First-principles data

Within hybrid DFT (HSE06), an O atom in an interstitial position near the boundary between monoclinic HfO$_{2}$(001) and amorphous SiO$_{2}$ (2.2 Å into the monoclinic HfO2 from interface 1, bonded to 2 Hf + 1 O at charge +2, bonded to 2 Hf + 1 Si at charge -2) (remark: one site in one model; the defect moves or rebonds away from this site; its depth differs with its charge; this method missed its lab check) is found to have a Fermi level above the monoclinic HfO$_{2}$ VBM at which charge states +1 and 0 have equal formation energy of 1.92 eV, a (+1/0) CTL below the CBM of m-HfO$_{2}$ of 3.76 eV, a +1/0 CTL referenced to the VBM of amorphous SiO$_{2}$ of 2.47 eV and a trap level (+1/0) below E$_{C}$ of a-SiO$_{2}$ of 5.01 eV.